Computed values

FeNiP (P-62m), lattice fixed to that of FeNiAs
functional: WC
total magnetic moment per atom: 0.50 μ_B/atom

TlCrIO₆ (C2), spin spiral, turn angle 120°
functional: PBEsol+U
total magnetic moment per atom: 0.00 μ_B/atom